{"formula": "the gas-phase protolysis IrF6 + CH3CH2OH → Ir(CH3CH2O)F5 + HF", "xc": "transition-state theory with Eckart tunneling on PW6B95-D3(BJ)//ωB97X-D3(BJ)", "remark": "the same calculation in ωB97M-V missed its lab check on rates; strong spin-orbit coupling is left out", "log₁₀ of the second-order rate constant (cm³ molecule⁻¹ s⁻¹) in the infinite-pressure limit at 100 °C": -24.2, "log₁₀ of the second-order rate constant (cm³ molecule⁻¹ s⁻¹) in the infinite-pressure limit at 200 °C": -21.7, "log₁₀ of the second-order rate constant (cm³ molecule⁻¹ s⁻¹) in the infinite-pressure limit at 300 °C": -20.1, "log₁₀ of the second-order rate constant (cm³ molecule⁻¹ s⁻¹) in the infinite-pressure limit at 400 °C": -18.9}
{"formula": "gas-phase reaction Hf(CH3O)(MeCp)2(CH3) + cyclo[OSiH2OSiH2OSiH2] → Hf(OSiH2OSiH2OSiH2(cyclo[C(CH3)CHCHCHCH]))(CH3O)(MeCp)(CH3)", "case": "second reactant: a molecular model of a siloxane ring of three Si; surface modeled: silica", "xc": "transition-state theory with Eckart tunneling on PBE0-D3(BJ)//ωB97X-D3(BJ)", "remark": "not checked against measurements; a far lower saddle may exist", "log₁₀ of the second-order rate constant (cm³ molecule⁻¹ s⁻¹) in the infinite-pressure limit at 100 °C": -38.3, "log₁₀ of the second-order rate constant (cm³ molecule⁻¹ s⁻¹) in the infinite-pressure limit at 200 °C": -33.6, "log₁₀ of the second-order rate constant (cm³ molecule⁻¹ s⁻¹) in the infinite-pressure limit at 300 °C": -30.5, "log₁₀ of the second-order rate constant (cm³ molecule⁻¹ s⁻¹) in the infinite-pressure limit at 400 °C": -28.3}
{"formula": "bimolecular gas-phase exchange InH2(CH3) + SiH4 → InH3 + SiH3CH3", "xc": "transition-state theory with Eckart tunneling on CCSD(T)//ωB97X-D3(BJ)", "remark": "not checked against measurements; its basis overbinds saddles with such heavy atoms, so the barrier is probably too low", "log₁₀ of the second-order rate constant (cm³ molecule⁻¹ s⁻¹) in the infinite-pressure limit at 100 °C": -31.3, "log₁₀ of the second-order rate constant (cm³ molecule⁻¹ s⁻¹) in the infinite-pressure limit at 200 °C": -27.5, "log₁₀ of the second-order rate constant (cm³ molecule⁻¹ s⁻¹) in the infinite-pressure limit at 300 °C": -25.0, "log₁₀ of the second-order rate constant (cm³ molecule⁻¹ s⁻¹) in the infinite-pressure limit at 400 °C": -23.2}
{"formula": "the gas-phase protolysis Al(CH3CH(CH3)O)(CH3)I + HI → Al(CH3CH(CH3)O)I2 + CH4", "xc": "transition-state theory with Eckart tunneling on PW6B95-D3(BJ)//ωB97X-D3(BJ)", "remark": "the same calculation in ωB97M-V missed its lab check on rates", "log₁₀ of the second-order rate constant (cm³ molecule⁻¹ s⁻¹) in the infinite-pressure limit at 100 °C": -17.4, "log₁₀ of the second-order rate constant (cm³ molecule⁻¹ s⁻¹) in the infinite-pressure limit at 200 °C": -16.8, "log₁₀ of the second-order rate constant (cm³ molecule⁻¹ s⁻¹) in the infinite-pressure limit at 300 °C": -16.3, "log₁₀ of the second-order rate constant (cm³ molecule⁻¹ s⁻¹) in the infinite-pressure limit at 400 °C": -15.9}
{"formula": "ligand exchange Sb(N(CH3)2)3 + AlH3 → SbH(N(CH3)2)2 + AlH2(N(CH3)2) in the gas phase", "xc": "transition-state theory with Eckart tunneling on PBE0-D3(BJ)//ωB97X-D3(BJ)", "remark": "not checked against measurements; in ωB97M-V at 300 °C it's limited by collisions, so only an upper bound; overstated, as the saddle lies below the reactants; the pair may be trapped as a complex", "log₁₀ of the second-order rate constant (cm³ molecule⁻¹ s⁻¹) in the infinite-pressure limit at 100 °C": -9.4, "log₁₀ of the second-order rate constant (cm³ molecule⁻¹ s⁻¹) in the infinite-pressure limit at 200 °C": -9.3, "log₁₀ of the second-order rate constant (cm³ molecule⁻¹ s⁻¹) in the infinite-pressure limit at 300 °C": -9.3, "log₁₀ of the second-order rate constant (cm³ molecule⁻¹ s⁻¹) in the infinite-pressure limit at 400 °C": -9.2}
{"formula": "protonolysis reaction In(CH3)2(NH2)(g) + NH3(g) → In(CH3)(NH2)2(g) + CH4(g)", "xc": "transition-state theory with Eckart tunneling on ωB97M-V//ωB97X-D3(BJ)", "remark": "this method missed its lab check on rates", "log₁₀ of the second-order rate constant (cm³ molecule⁻¹ s⁻¹) in the infinite-pressure limit at 100 °C": -26.0, "log₁₀ of the second-order rate constant (cm³ molecule⁻¹ s⁻¹) in the infinite-pressure limit at 200 °C": -23.6, "log₁₀ of the second-order rate constant (cm³ molecule⁻¹ s⁻¹) in the infinite-pressure limit at 300 °C": -21.8, "log₁₀ of the second-order rate constant (cm³ molecule⁻¹ s⁻¹) in the infinite-pressure limit at 400 °C": -20.5}
{"formula": "the gas-phase ligand exchange RuHF4 + BH3 → RuH2F3 + BH2F", "xc": "transition-state theory with Eckart tunneling on ωB97M-V//ωB97X-D3(BJ) (ωB97X-V for some structures)", "remark": "not checked against measurements; in ωB97M-V at 300 °C it's limited by collisions, so only an upper bound; a lower saddle may exist; needs a change of spin, so may be far slower; overstated, as the saddle lies below the reactants; a path in another spin may be far faster", "quartet-channel log₁₀[k_HPL/(cm³ molecule⁻¹ s⁻¹)] at 100 °C": -9.2, "quartet-channel log₁₀[k_HPL/(cm³ molecule⁻¹ s⁻¹)] at 200 °C": -9.2, "quartet-channel log₁₀[k_HPL/(cm³ molecule⁻¹ s⁻¹)] at 300 °C": -9.3, "quartet-channel log₁₀[k_HPL/(cm³ molecule⁻¹ s⁻¹)] at 400 °C": -9.5}
{"formula": "vapor-phase SiCl2 insertion into a bond of Nb(CH3)3Cl2 producing Nb(SiCl2CH3)(CH3)2Cl2", "xc": "transition-state theory with Eckart tunneling on ωB97M-V//ωB97X-D3(BJ)", "remark": "this method missed its lab check on rates; a lower saddle may exist; may be far slower at low pressure", "log₁₀ of the second-order rate constant (cm³ molecule⁻¹ s⁻¹) in the infinite-pressure limit at 100 °C": -16.7, "log₁₀ of the second-order rate constant (cm³ molecule⁻¹ s⁻¹) in the infinite-pressure limit at 200 °C": -16.3, "log₁₀ of the second-order rate constant (cm³ molecule⁻¹ s⁻¹) in the infinite-pressure limit at 300 °C": -16.0, "log₁₀ of the second-order rate constant (cm³ molecule⁻¹ s⁻¹) in the infinite-pressure limit at 400 °C": -15.8}